Fe6Co5Ni (space group Cmmm) | PET-OMat-S (machine-learned potential) | V/N 11.5 Å3/atom